First-principles data

Formula	Space group	System	Functional	Remark	Result
Al2Si2O7	C2/c	temperature: 300, mass of: Al, mass: 300.0	Boltzmann equation in r2SCAN, with Al's mass set to 300	-	wave-like tunneling fraction of the lattice thermal conductivity at 300 K from the Boltzmann transport equation in r2SCAN with the mass of one element altered 1.31 %; relative weight of four-phonon processes in the scattering of heat-conducting phonons at 300 K after changing the mass of one atomic species (r2SCAN Boltzmann transport) 4.4 %; κ-weighted median phonon MFP at 300 K with mass substitution on one element (Boltzmann transport, r2SCAN meta-GGA) 253.7 nm; κL along a at 300 K (BTE, r2SCAN, one element's mass modified) 15.19 W/(m·K); b-direction κph at 300 K from the Peierls–Boltzmann equation at the r²SCAN level, with one element assigned a different atomic mass 16.67 W/(m·K); κL along c at 300 K (r2SCAN BTE, mass of one atomic species changed) 17.99 W/(m·K)
Ga2SnTe	I-42d	-	DFT-r2SCAN	-	electronic part of the relative permittivity at the r²SCAN level 16.35
Mg2ZnN2	I4/mmm	temperature: 300, grain: 20	Boltzmann equation in PBEsol	-	average lattice thermal conductivity at 300 K from the Boltzmann transport equation (PBEsol) 16.71 W/(m·K); smallest principal value of the PBEsol BTE lattice thermal conductivity tensor at 300 K 15.36 W/(m·K); ratio of κph in the most conductive direction to that in the least conductive (300 K, Boltzmann equation, PBEsol) 1.26; mean relative phonon linewidth at 300 K (BTE, PBEsol) 1.47 %; coherence fraction κC/κL at 300 K (PBEsol, BTE) 1.48 %; mean phonon thermal conductivity κph at 300 K and 20 nm grain size from the Boltzmann transport equation with PBEsol force constants 6.77 W/(m·K)
Ge5Te6(0001) slab	R-3m	-	r2SCAN+D4	-	surface energy 0.1 J m-2
CdBe3Se4(11-20) slab	R3m	-	DFT-r2SCAN	-	surface energy 0.3 J m-2
smithsonite (ZnCO3)	R-3c	(10-14) surface	r2SCAN+rVV10	-	surface energy 0.7 J m-2
In2V2O7	C2/m	-	r2SCAN+U	without scattering by spins	lattice thermal conductivity along the a axis at 300 K from the Boltzmann transport equation with r2SCAN+U 4.52 W/(m·K); κ_lat,b (300 K, BTE, r²SCAN+U) 4.34 W/(m·K); phonon thermal conductivity in the c direction at 300 K from the BTE with r2SCAN+U force constants 4.64 W/(m·K); lattice thermal conductivity along the most conductive direction at 300 K (BTE, r2SCAN+U) 4.71 W/(m·K); average lattice thermal conductivity of the isotopically pure crystal at 300 K (BTE, r2SCAN+U) 4.49 W/(m·K)
Au4Tl2Sb	P-1	-	DFT-r2SCAN	-	mass density 12.74 g cm⁻³; formation energy with respect to competing phases -1 meV atom⁻¹; cohesive energy per atom 2.99 eV per atom; D(EF) 0.27 per eV per atom
Ti3Mn	Fm-3m	-	Meep, on r2SCAN+rVV10	-	wire-grid PER at 365 nm 43.1 dB; WGP transmittance at 365 nm 62 %
MgPt3Ga3	R-3	-	DFT-r2SCAN	-	formation enthalpy -0.7 eV per atom
Mg3HgTe4	P-43m	-	at 0 K, r2SCAN	-	maximum clamped Pockels coefficient r^S 7.42 pm/V; max. n³r^S/ε (ε parallel to the field) 11.58 pm/V; constant-strain EO figure of merit n³r in the most favorable direction 117.4 pm/V
RbCd(SCN)3(010) slab	P21/c	-	DFT-r2SCAN	-	ionisation energy 5.5 eV
Mg3ReH7	P63/mmc	-	r2SCAN with independent particles and HSE06's gap	-	constringence 20.5; spread in the absorption edge across light polarizations 0.16 eV; independent-particle electronic dielectric constant 4.65; photovoltaic efficiency limit for an absorber thickness of 500 nm 0.3 %; absorption coefficient at 589 nm 0.00 per μm
Hf5O2	C2/c	-	DFT-r2SCAN	-	magnetic moment per atom 0.0 μB/atom
CeGaSbO6(2-1-12) slab	P312	-	DFT-r2SCAN	-	ionisation energy 6.9 eV
Rh2ZnH2	I4/mmm	-	DFT-r2SCAN	-	mass density 9.97 g cm⁻³; formation energy with respect to competing phases 72 meV atom⁻¹; cohesive energy per atom 3.51 eV per atom; D(EF) 0.32 per eV per atom
Y3As2S	Immm	-	r2SCAN+rVV10	-	K0 89 GPa
BiInSe3	P21/m	-	r2SCAN+rVV10	-	K0 36 GPa
SrNbO3	Pnma	(121) surface	DFT-r2SCAN	-	work function Φ 2.6 eV
PtCrSbO6	P42nm	-	r2SCAN+U	without scattering by spins	lattice thermal conductivity along the a axis at 300 K from the Boltzmann transport equation with r2SCAN+U 30.52 W/(m·K); κ_lat,b (300 K, BTE, r²SCAN+U) 30.52 W/(m·K); phonon thermal conductivity in the c direction at 300 K from the BTE with r2SCAN+U force constants 42.93 W/(m·K); lattice thermal conductivity along the most conductive direction at 300 K (BTE, r2SCAN+U) 42.93 W/(m·K); average lattice thermal conductivity of the isotopically pure crystal at 300 K (BTE, r2SCAN+U) 35.08 W/(m·K)
osarsite (OsAsS)	-	(010) surface plane	r2SCAN+rVV10	-	ionisation energy 5.1 eV
Ta3Al	Pm-3n	-	DFT-r2SCAN	-	modulus of rigidity 38 GPa; elastic modulus (E) 107 GPa
YInTe3	Ama2	-	r2SCAN+rVV10	-	vertical energy gap from the conduction band edge to the next band up 0.49 eV; smallest separation ΔE_min to the next band for near-edge hole states 0.10 eV; hole effective mass in the lightest direction 0.20 m₀; maximum eigenvalue of the hole effective-mass tensor 1.36 m₀; abs(Ev↑ − Ev↓) 0.00 eV; splitting between the top two valence bands at the VBM 0.18 eV
Cu2HfIn	Fm-3m	-	DFT-r2SCAN	-	formation enthalpy -0.2 eV per atom